Computed values

MgY2HfO6 (space group P2_1/c); HISS; calculated min. direct gap: 7.672 eV; direction-averaged hole mass mh (harmonic mean): 1.168 m_0
LiInF3 (space group P-1); optB86b-vdW; calculated min. direct gap: 3.576 eV
TeAsCl (space group P3m1), two-dimensional structure, 2 layers thick; HISS; calculated min. direct gap: 1.128 eV; direction-averaged hole mass mh (harmonic mean): 0.778 m_0
BaCaAsF (space group P4/nmm); DFT (r2SCAN); calculated min. direct gap: 2.038 eV
SiSb2Te4 (space group R-3m), two-dimensional structure, 2 layers thick; optPBE-vdW; calculated min. direct gap: 0.517 eV
AlNbO4 (space group C2/c), (010) surface, 10.1 Å film; hybrid DFT (HSE06); calculated min. direct gap: 4.566 eV
InGaSSe (space group Cm), two-dimensional structure, 1-layer slab; rev-vdW-DF2; calculated min. direct gap: 2.173 eV
CsK4H5 (space group C2/m); HSEsol; calculated min. direct gap: 3.834 eV
BeZn2Te3 (space group Imm2), (100) slab, slab thickness = 10.4 Å; HSE12; calculated min. direct gap: 3.162 eV
V4AgGaC2 (space group P-6m2), (11-20) slab, slab thickness = 5.8 Å; HSE12 (remark: doubtful); calculated min. direct gap: 0.291 eV
SnZnGe2O6 (space group C2/c), (010) surface, 10.2 Å film; vdW-DF-C09; calculated min. direct gap: 2.211 eV
Cs3H2F (space group I4/mmm), (100) surface, 10.8 Å film; DFT (r2SCAN); calculated min. direct gap: 2.489 eV